With DFT-r2SCAN, we obtain for Mn2NbGa (Fm-3m) a per-atom electron population of the occupied Ga(4p) states of 2.8 and a centre of gravity of the occupied Ga 4p states with respect to the Fermi energy of -3.18 eV. Calculations on YIn2 (I41/amd) with DFT-r2SCAN yield a ρλ along the worst axis of 41.2 ×10⁻¹⁶ Ω m². Calculations on Cd2(PO4)F (C2/c) with DFT-HSE06 yield a theoretical bandgap energy of 4.32 eV. Calculations on PdAu3In (Cmcm) with DFT-r2SCAN yield an ε1 at 633 nm of -10 and an imaginary part of the dielectric constant at a wavelength of 633 nm of 9.5. With r2SCAN+rVV10, we obtain for C8H8Br2N4O2Re (C2/c) a fully spin-polarised energy range at the top of the valence band of 0.21 eV and a fully spin-polarised energy range at the bottom of the conduction band of 2.86 eV. With r2SCAN+rVV10, we obtain for NaCuCrTe3 (P21/m) an average Bader charge of Na of 0.85 e, an average Bader charge of Cu of 0.18 e, an average Bader charge of Cr of 1.01 e and an average Bader charge of Te of -0.68 e. With DFT-r2SCAN, we obtain for LaCu3 (Pmmn) a La 5d PDOS at EF (states/eV/La atom) of 1.28, a La 4f PDOS at EF (states/eV/La atom) of 0.086 and a Cu 3d PDOS at EF (states/eV/Cu atom) of 0.10. Calculations on Cd(SeH)Br (C2/m) with r2SCAN+rVV10 (remark: elastically unstable) yield a C11 of 19.6 GPa, a C12 of 2.5 GPa, a C13 of 6.6 GPa, a C22 of 36.1 GPa, a C23 of 7.3 GPa and a C33 of 17.7 GPa. With DFT-r2SCAN, we obtain for Li4MnSi2S7 (Cc) a theoretical minimum direct band gap of 3.03 eV. Calculations on ScGaBr4 (C2/m) with r2SCAN+rVV10 yield a theoretical bandgap energy of 1.30 eV. With DFT-r2SCAN, we obtain for Pd2Ag5Ga (Pbam) a L* value of 84, a CIE 1976 a* coordinate of 5, a b* of 11 and a C* of 12. Calculations on Zr6PtAl2 (P-62m) with DFT-r2SCAN yield a ρλ along the worst axis of 26.1 ×10⁻¹⁶ Ω m². Calculations on BaSrBi2O6 (P21) with DFT-r2SCAN yield a Bi–O nearest-neighbor distance of 2.11 Å, a Sr–O nearest-neighbor distance of 2.53 Å and a Ba–O nearest-neighbor distance of 2.67 Å. Calculations on BaSn2F6 (C2/c) with DFT-r2SCAN yield a C46 of -6.2 GPa. Calculations on Sr2Cu3Zn2 (C2/m) with DFT-r2SCAN yield a Drude plasma energy ħΩ_p of 4.90 eV, an RMS Fermi velocity of 6.05 ×10⁵ m/s, a resistivity–mean free path product (ρλ) of 13.9 ×10⁻¹⁶ Ω m², a minimum plasma energy ħω_p of 3.31 eV, a highest plasma frequency ωp in any direction of 5.58 eV and a ρ × λ (best axis) of 11.0 ×10⁻¹⁶ Ω m². With DFT-HSE06, we obtain for C26H24N6O8 (P-1) a theoretical minimum direct band gap of 3.31 eV and a theoretical energy gap including spin-orbit interaction of 3.31 eV. With DFT-r2SCAN, we obtain for Mo3Ni2Pt4 (C2/m) a mean Bader atomic volume of molybdenum of 12.9 Å³, a mean Bader atomic volume of nickel of 10.9 Å³ and a mean Bader atomic volume of platinum of 16.9 Å³. Calculations on CaZn4 (Cmcm) with DFT-r2SCAN yield a volume per atom of 18.6 A^3/atom. With DFT-r2SCAN, we obtain for NbAlB3 (Cmcm) a distance between nearest boron atoms of 1.77 Å, an Al–B nearest-neighbor distance of 2.20 Å and a Nb–B nearest-neighbor distance of 2.44 Å. Calculations on SrCaYRuO6 (Pc) with DFT-r2SCAN yield a ⟨μ_spin(Ru)⟩ including induced moments of 2.92 μB. With DFT-r2SCAN, we obtain for Mn7AuN2 (P4/mmm) a N(EF) including spin-orbit coupling of 0.29 per eV per atom. With r2SCAN+U, we obtain for LiMnCrF6 (P-31c) a magnetic ordering (Curie) temperature of 5.2 K, a mean-field estimate of the ordering temperature of 7.4 K, a paramagnetic Curie–Weiss temperature of 6.5 K, a spin-wave bandwidth of 1.9 meV, a quadratic spin-wave dispersion coefficient of 2.5 meV Å² and a magnetic exchange stiffness (Aex) of 0.08 pJ/m. As measured, LiMnCrF6 (LiMnGaF6 type, trigonal, P321) has a Curie-Weiss temperature of -8 K (90 to 473 K). As measured, LiMnCrF6 (P321) has a Curie temperature of 23 K. Calculations on the 119Sn Mössbauer spectrum of CuSn2S4 (Fd-3m) with DFT-r2SCAN yield a Sn isomer shift relative to CaSnO3 or SnO2 of 2.09 mm/s, a Sn quadrupole splitting of 0.08 mm/s, an electric field gradient Vzz at Sn of -0.95 ×10²¹ V/m² and a (Vxx − Vyy)/Vzz at the Sn site of 0.00. Calculations on TlBaSrCa2Cu3O9 (Pm) with DFT-HSE06 yield a theoretical bandgap energy of 0.00 eV.